Computed values

When RuTa8 (I4/mmm) is calculated with DFT (PBEsol), the density of states within about 0.2 eV of the Fermi energy is 0.993 states/eV per atom, the GH is 62.63 GPa, the E_VRH is 171.8 GPa, the elastic modulus C11 is 309.1 GPa, the elastic modulus C12 is 156.8 GPa and the elastic modulus C13 is 195.1 GPa.
We ran BEEF-vdW on a (110)-oriented CCo2 surface (Pnnm) (slab thickness = 12.2 Å) and found that its density of states within about 0.2 eV of the Fermi energy is 0.955 states/eV per atom, its spin polarisation near the Fermi level is -35.43 % and its largest local spin magnetic moment μ_spin is 1.090 μ_B.